First-principles data

Formula; System; Functional; Remark; Result
Al-doped Sc3Si5(11-20)/Si(001) interface (Al on Si site); incorporated dose: 1.12x10^14 at/cm2; HSE06; "a nearly equal site gives another shift; an idealized interface; the same calculation in r2SCAN failed its lab check"; "Schottky barrier height for electrons, φ_Bn 0.34 eV; φ_B,p 0.81 eV"
β-YF3-structured YF3(111) covered by Na(110); -; r2SCAN+rVV10 with HSE06 band edges; -; Schottky barrier Φ_n 2.18 eV